compound  symmetry  functional  volume-normalized absorption cross section of a small nanosphere in water (400–700 nm) [μm²/μm³]  volume-normalized absorption cross section of a small nanosphere in water (700–1350 nm) [μm²/μm³]
Zn₃Pt₂Ca  P6/mmm  DFT-r2SCAN  30  4.2